Simulation summary

With r²SCAN, we obtain for Pd at the Σ5 (001) twist grain boundary in fcc Rh (substituting for Rh 1.1 Å from the boundary plane, one solute atom per 0.72 nm²) (remark: this method missed its lab check) an impurity segregation energy with respect to the substitutional position in bulk Rh (negative = attractive) of -0.16 eV.